Simulation summary

HSE06 predicts that CuMg8Hg2MoTe12 in P1, #1 has a calculated band gap of 0.98 eV.
HSE06 gives Bi3Mn2SbSeS7 in Cm, #8 a calculated band gap of 1.69 eV.
HSE06 predicts that LiP3H2 in P21/c has a calculated band gap of 2.30 eV.
HSE06 predicts that PbGe4O10 in Pnnm, #58 has a calculated band gap of 2.40 eV.
r2SCAN gives Zr3Pt2C2 in R-3m, #166 a calculated band gap of 0.00 eV.
r2SCAN gives Ca7Co8N8 in P-4m2, #115 a calculated band gap of 0.00 eV.
HSE06 predicts that Sr2CdF6 in I4/mmm, #139 has a calculated band gap of 6.55 eV.
HSE06 gives LaAgAlTaO6 in F-43m, #216 a calculated band gap of 4.20 eV.